Crystal & Symmetry & Case & Functional & Remark & Final-state (screening) part of the Sc 2p shift (relative to Sc on Al's site at charge 0) [eV] \\
\hline
wurtzite AlN & P63mc & C on N's site next to Sc on Al's site, charge +3, atom: Sc with 3 N at 2.03 to 2.09 Å and 1 C at 2.38 Å, part of the defect & r2SCAN ΔSCF & such values missed their lab check, which had only other elements & -0.31 \\